First-principles data

substitutional germanium on an zirconium site in a-ZrB2, mean value over the sites sampled | DFT (r2SCAN) (remark: not checked against measurements; a learned potential made the glass; some hops end in hardly any well; some hops differ from the host atom's; only 2 sites gave a value; sites were chosen for an easy hop of the host's atom) | ΔEa vs Zr self-diffusion, vacancy hop (barrier difference − binding): -0.82 eV
substitutional antimony on an zirconium site in a-Ru50Zr50, mean value over the sites sampled | DFT (r2SCAN) (remark: this method missed its lab check; a learned potential made the glass; only 1 site gave a value; sites were chosen for an easy hop of the host's atom) | ΔEa vs Zr self-diffusion, vacancy hop (barrier difference − binding): -0.34 eV
substitutional tin on an zirconium site in a-Cu50Zr50, mean value over the sites sampled | RPBE on r²SCAN geometries (remark: the same calculation in r2SCAN missed its lab check; a learned potential made the glass; only 1 site gave a value; sites were chosen for an easy hop of the host's atom) | ΔEa vs Zr self-diffusion, vacancy hop (barrier difference − binding): 0.10 eV
substitutional palladium on an zirconium site in a-ZrB2, mean value over the sites sampled | RPBE on r²SCAN geometries (remark: not checked against measurements; a learned potential made the glass; some hops differ from the host atom's; some hops end in hardly any well; sites were chosen for an easy hop of the host's atom) | ΔEa vs Zr self-diffusion, vacancy hop (barrier difference − binding): -0.88 eV